Q: What does r2SCAN+rVV10 give for Ag$_2$SnTe$_3$ in Cmc2$_1$, No. 36?
A: The average Bader volume of Ag is 25.4 Å^3, the average Bader volume of Sn is 26.6 Å^3 and the average Bader volume of Te is 40.1 Å^3.

Task: estimate the DFT (r2SCAN) result for NiIr$_2$Zn in C2/m, No. 12.
Answer: volume magnetization μ$_{0M}$ 0.28 T and degree of spin polarisation at the Fermi energy -25 %

Task: estimate the DFT (r2SCAN) result for Ag$_2$Pt$_2$O$_7$ in Fd-3m, No. 227.
Answer: G-modulus 82.7 GPa, Young's modulus (Y) 216 GPa, Poisson's ratio (μ) 0.30, calculated density 9.39 g/cm3, bulk modulus −V(∂P/∂V) 183 GPa and universal anisotropy index A^U 0.02

Q: What does r2SCAN with spin–orbit coupling give for Sr$_3$B$_2$Se$_6$ in C2/c, No. 15?
A: The E$_g$ (r2SCAN+SOC) is 2.19 eV.